Computed values

r2SCAN ΔSCF predicts that F on S's site next to O on S's site in 2H-MoS2 (P63/mmc) (2H polytype, at the measured lattice, charge +1, atom: F with 3 Mo at 2.21 to 2.22 Å and 1 O at 2.38 Å, part of the defect) (remark: such values missed their lab check, which had only other elements) has a F 1s core-level binding energy shift relative to substitutional F on the S site in charge state -1 of 2.45 eV, an initial-state contribution to the F 1s core-level shift relative to substitutional F on the S site in charge state -1 of 2.31 eV and a final-state component of the F 1s CLS (vs. F_S with q = -1) of 0.14 eV.

PBEsol gives off-center N on Ru's site in Ru (P63/mmc) (remark: not checked against measurements) a site energy of N relative to its most favourable site, E_f − E_f,min of 1.99 eV.

PBE0-D3(BJ)//ωB97X-D3(BJ) predicts that the gas-phase dissociation AlCl2(hfac) → AlCl2 + hfac (hfac: hexafluoroacetylacetonato) (remark: not checked against measurements) has a BDE(0 K) of 5.75 eV.

HSE06 ΔSCF gives a Hf atom (bonded to 7 O at 2.04 to 2.21 Å; 3.4 Å from the defect's centre; 4.1 Å into the monoclinic HfO2 from the interface) at interstitial H (charge +1; 4.8 Å into the monoclinic HfO2 from the interface) in a stack of monoclinic HfO2(001)/amorphous SiO2 stack (remark: atoms' shifts narrowly missed their lab check; one small model of the interface; the frozen core made Hf's shifts 21% too large in test molecules) a Hf 4f chemical shift relative to the same atom in the absence of the defect of 0.22 eV.

r2SCAN+rVV10 gives the ligand transfer O* + NbCl5 → O-NbCl4* + Cl*, which hands Cl to a top Hf atom (originally bonded to 6 O) on m-HfO2(-111), clean surface (1.31 nm² supercell) a Bader atomic charge of the reacting hafnium atom in the transition-state structure of 2.70 e, a Bader atomic charge of the reacting oxygen atom in the transition-state structure of -1.14 e, a Bader atomic charge of the reacting niobium atom in the transition-state structure of 2.53 e and a Bader atomic charge of the reacting chlorine atom in the transition-state structure of -0.68 e.

PBEsol + a Boltzmann size-effect model predicts that alpha-WSi2 (monocrystalline, zero surface specularity, mean over crystallographic orientations) (remark: not checked against measurements; its bulk resistivity comes from a calculation that missed its lab check) has an electrical resistivity as a 5 nm thin film at 295 K of 53.2 uOhm cm, an electrical resistivity as a 10 nm thin film at 295 K of 34.0 uOhm cm, an electrical resistivity as a 20 nm thin film at 295 K of 23.2 uOhm cm and an electrical resistivity as a 50 nm thin film at 295 K of 16.0 uOhm cm.

LDA predicts that Ga-substituted Al0.67Sc0.33N in the layered hexagonal phase, kept flat, with Ga at 50% cation-site occupancy (zero stress, one Ga24Sc16Al8N48 special quasirandom structure (SQS)) has a lattice parameter a of 3.420 Å and a c of 4.423 Å.

RPBE on r2SCAN+rVV10 geometries gives one Re atom on free-standing monolayer h-BN with an isolated B vacancy, rim-substituted by 3 O atoms (remark: not checked against measurements; the top is a crossing of two electronic states; a trap on the path costs more to leave; assumes that the spin changes freely) a barrier to cross the sheet from its landing position of 1.89 eV.